Calculated properties

When a neutral N vacancy (site 6 of 7) in Al8N7P (Cm) (32-atom cell, from the pure elements) is calculated with r2SCAN+D4 (remark: doubtful: it includes the strain energy of another functional's geometry), the formation energy is 4.69 eV.
When neutral antisite aluminum on the arsenic sublattice (site 1 of 3) in Al₄As₃Ga₂Sb₃ (Pm) (relative to the pure elements, supercell of 24 atoms) is calculated with DFT (LDA) (remark: doubtful: it includes the strain energy of another functional's geometry), the formation energy is 2.12 eV.
When a neutral Al-on-In antisite in CuInAl4O8 (F-43m) (56-atom cell, from the pure elements) is calculated with DFT-PBEsol, the formation energy is -3.44 eV.
When a neutral vacancy on the palladium sublattice (10-fold site) in LaYPd₄Al₂ intermetallic (P6̄m2) (relative to the pure elements, supercell of 32 atoms) is calculated with DFT-r2SCAN, the formation energy is 1.81 eV.